PBEsol+DMFT gives the Sb_Si defect in Mn₅Si₃ (P6₃/mcm) (8.33% Sb) a largest lasting moment of a d shell in the paramagnet of 1.955 μB and a largest instantaneous moment of a d shell of 2.659 μB.
r²SCAN predicts that the neutral V_Ag defect in AgAu₅ (Amm2) (36-atom cell) has a density of states within about 0.4 eV of the Fermi level of 0.293 states/eV per atom.
PBEsol gives GeO₄Zr (P2₁/c) an electron effective mass of 0.53 electron masses.
MS0 gives BaO₆V₂ (C2/m) a calculated smallest direct gap of 3.325 eV.
rev-vdW-DF2 predicts that Pt5Zn4Ga (P4/mmm) (remark: doubtful: it includes the strain energy of another functional's geometry) has a formation energy of -0.53 eV per atom.
PBEsol gives the Bi_V defect in trirutile O₆Ta₂V (1 in 4) (remark: not the ground state; doubtful: the moment doesn't fit the electron count, so bands are partly filled on this k-mesh) a net spin moment of the cell of 8.66 μB and a largest spin moment on one atom of 1.978 μB.
r²SCAN gives ordered ScSe₀.₈S₀.₂ (I4/m) a calculated band gap of 0.00 eV.
r²SCAN predicts that a BaF₆Ti(112̄0) slab (R3̄m) (11.1 Å film) has a surface energy of 0.27 J/m².